DFT results

When decohesion at a (111) layer of antimony atoms substituting for silicon in cubic CoSi2 (Fm-3m) (fluorite lattice, Sb sheet at 2.05 per nm² = 1 per 4 2D primitive cells, neutral cell, interplanar spacing at the cut 1.53 Å, Si termination on both cleaved faces) is calculated with r2SCAN+rVV10 on r2SCAN geometries (remark: not checked against measurements), the change in the work of rigid separation from the pure host value, per antimony atom is -1.67 eV, the maximum traction under rigid separation (estimated at the r2SCAN peak-traction opening) is 27.1 GPa and the relative change in cohesive strength vs. the pure crystal (estimated at the r2SCAN peak-stress separation) is -14.7 %.